Simulation summary

r²SCAN gives Y₂InGa₃O₉ in P6₃cm a shear modulus of 75 GPa and a Young's modulus of 199 GPa. r²SCAN predicts that WRuP in Pnma has a shear modulus of 111 GPa and a Young's modulus of 296 GPa. r²SCAN predicts that YRe₂AlC in Cmcm has a shear modulus of 66 GPa and a Young's modulus of 177 GPa. r²SCAN predicts that BaSr3Sc2Ga2O10 in P21 has a shear modulus of 62 GPa and a Young's modulus of 158 GPa. r2SCAN+rVV10 predicts that BiScO₄ in Cmmm has a shear modulus of 79 GPa and a Young's modulus of 206 GPa. r²SCAN predicts that MgFeCo2 in Fm-3m has a shear modulus of 62 GPa and a Young's modulus of 162 GPa. r2SCAN+U gives LiCu2VO4 in I-42m a shear modulus of 28 GPa and a Young's modulus of 77 GPa. r2SCAN+U predicts that LiNiAsO₄ in P2/c has a shear modulus of 67 GPa and a Young's modulus of 173 GPa. r²SCAN predicts that TiV₂O₃ in P3̄m1 has a shear modulus of 97 GPa and a Young's modulus of 251 GPa. r²SCAN predicts that TiCoB in Pnma has a shear modulus of 136.4 GPa and a Young's modulus of 345 GPa. r²SCAN predicts that Ag₂GaAlTe₄ in I4̄2m has a shear modulus of 17 GPa and a Young's modulus of 45 GPa. r2SCAN+U predicts that Mg₉Fe₃Al₈Si₁₂O₄₈ in C2 has a shear modulus of 95 GPa and a Young's modulus of 242 GPa.